Q: What does HSE give for MoO(P2O7) (Pnma)?
A: The calculated direct band gap is 2.26 eV and the calculated E_g (with SOC) is 2.26 eV.

Q: What does r²SCAN give for intermetallic LaAg6Ga2 (P4/mmm)?
A: The elastic tensor component C11 is 118 GPa, the elastic tensor component C12 is 59.9 GPa, the elastic tensor component C13 is 84.9 GPa, the elastic tensor component C33 is 105 GPa, the elastic tensor component C44 is 47.6 GPa and the elastic tensor component C66 is 21.7 GPa.

Q: What does r²SCAN give for intermetallic Mg2Pd5Sn (Pbam)?
A: The optical reflectivity R at 450 nm is 58 %, the optical reflectivity R at 550 nm is 63 %, the optical reflectivity R at 633 nm is 67 % and the optical reflectivity R at 650 nm is 68 %.

Q: What does r²SCAN give for intermetallic TiGaAl (I41/amd)?
A: The average QTAIM atomic volume of Ti is 11.8 Å³, the average QTAIM atomic volume of Ga is 18.4 Å³ and the average QTAIM atomic volume of Al is 16.5 Å³.

Q: What does r2SCAN+rVV10 give for intermetallic CsKEu2Bi2 (P4mm)?
A: The site-resolved magnetic moment (Eu) is 6.93 μB.

Q: What does r²SCAN give for BaPtIn3 (P4/nmm)?
A: The Ba 5d projected DOS at the Fermi level (states/eV per Ba atom) is 0.59, the Pt 5d projected DOS at the Fermi level (states/eV per Pt atom) is 0.26, the In 5s projected DOS at the Fermi level (states/eV per In atom) is 0.073 and the In 5p projected DOS at the Fermi level (states/eV per In atom) is 0.46.

Q: What does r²SCAN give for intermetallic Hf2Au (I4/mmm)?
A: The average interband contribution to Im(ε) in the 800–2500 nm range is 31.

Q: What does r²SCAN give for intermetallic CaPd2Ag (P4/mmm)?
A: The average QTAIM atomic volume of Ca is 11.7 Å³, the average QTAIM atomic volume of Pd is 20.3 Å³ and the average QTAIM atomic volume of Ag is 18.7 Å³.